First-principles data

[r²SCAN-D4//ωB97X-D3(BJ)] gas-phase dissociative ionization e⁻ + SeH(OMe) → Se(OMe) + H⁺ + 2 e⁻ (remark: not checked against measurements): thermochemical threshold energy at 0 K = 16.49 eV
[CCSD(T)//ωB97X-D3(BJ)] electron-attachment-induced fragmentation of vapor-phase GeF(OH)2 into Ge(OH)2⁻ and neutral F (remark: not checked against measurements): thermochemical threshold energy at 0 K = 3.05 eV
[r²SCAN-D4//ωB97X-D3(BJ)] the gas-phase dissociative electron attachment e⁻ + AsEt2 → AsEt⁻ + C2H5 (remark: not checked against measurements): thermochemical threshold energy at 0 K = 1.47 eV
[PBE0-D3(BJ)//ωB97X-D3(BJ)] gas-phase ion-pair formation e⁻ + AlH2(iBu) → AlH(iBu)⁺ + H⁻ + e⁻ (remark: not checked against measurements): thermochemical threshold energy at 0 K = 8.95 eV
[r²SCAN-D4//ωB97X-D3(BJ)] gas-phase dissociative attachment (e + Ge(NH2)2 → NH2 + Ge(NH2)⁻) (remark: not checked against measurements): thermochemical threshold energy at 0 K = 3.10 eV
[ωB97M-V//ωB97X-D3(BJ)] the gas-phase dissociative ionization e⁻ + SeMe(SiH3) → SeMe⁺ + SiH3 + 2 e⁻ (remark: not checked against measurements): thermochemical threshold energy at 0 K = 11.95 eV
[B2GP-PLYP-D3(BJ)//ωB97X-D3(BJ)] gas-phase dissociative ionization e⁻ + Si(NMe2)(OMe)3 → Si(OMe)3 + NMe2⁺ + 2 e⁻ (remark: not checked against measurements; a ground state's spin is unsure; the ion is taken intact, though it has a lower isomer): thermochemical threshold energy at 0 K = 13.17 eV
[ωB97M-V//ωB97X-D3(BJ)] electron-induced heterolytic cleavage PF5 → PF4⁺ + F⁻ in the gas phase (remark: not checked against measurements): thermochemical threshold energy at 0 K = 9.79 eV
[r²SCAN-D4//ωB97X-D3(BJ)] the gas-phase ion-pair formation e⁻ + GeBrI3 → GeI3⁺ + Br⁻ + e⁻ (remark: not checked against measurements): thermochemical threshold energy at 0 K = 7.18 eV
[PBE0-D3(BJ)//ωB97X-D3(BJ)] gas-phase dissociative electron attachment e⁻ + CuH(dmap) → CuH⁻ + dmap, dmap: 1-dimethylamino-2-propoxo (remark: not checked against measurements): thermochemical threshold energy at 0 K = 2.14 eV
[ωB97M-V//ωB97X-D3(BJ)] BCl2⁺ + OH⁻ channel in the electron-impact ion-pair dissociation of gas-phase BCl2(OH) (remark: not checked against measurements): thermochemical threshold energy at 0 K = 11.86 eV
[r²SCAN-D4//ωB97X-D3(BJ)] the gas-phase dissociative ionization e⁻ + WO2(OMe)2 → WO2(OMe) + OCH3⁺ (rearranged) + 2 e⁻ (remark: not checked against measurements): thermochemical threshold energy at 0 K = 11.98 eV